GGA-PBE predicts that AlInO₃ (space group R3̄c) has a calculated band gap Eg of 2.00 eV.
HSE06 predicts that SrCaTi2O6 (space group P4/mmm) (at 8 GPa) has a calculated band gap Eg of 3.46 eV.
GGA-PBE gives In₂AlSbAs₂ (space group P3m1) a calculated band gap Eg of 0.00 eV.
GGA-PBE predicts that In₂AlNAs₂ (space group P3m1) (at 4.5 GPa) has a length of lattice vector a of 3.835 Å, a unit cell dimension c of 9.965 Å, a ρ_calc of 5.502 g cm⁻³ and an average nearest-neighbor distance ⟨dNN⟩ of 2.343 Å.
GGA-PBEsol predicts that Ag3Cu3Sn2 (space group Pm) has a volume per atom of 16.1 Å^3/atom.
r²SCAN predicts that hcp Ag (space group P63/mmc) (remark: without LO-TO splitting) has a highest phonon wavenumber at q = 0 (without LO–TO splitting) of 164 cm^-1.
GGA-PBEsol predicts that zinc-blende CdSe (space group F-43m) (on the lattice of CdS) has a calculated band gap Eg of 0.68 eV. In the lab, unstrained CdSe (zincblende, F-43m) shows a band gap of 1.7 eV (300 K).
GGA-PBE predicts that Sr2CaMoO6 (space group Fm-3m) (at 1.5 GPa) has a length of lattice vector a of 8.290 Å, a ρ_calc of 4.749 g cm⁻³, an average nearest-neighbor distance ⟨dNN⟩ of 2.152 Å, a shortest O–neighbor distance in the first coordination shell of 1.918 Å, a longest O–neighbour distance in the first coordination sphere of 1.918 Å and a relative change in volume ΔV/V0 of -1.254 %.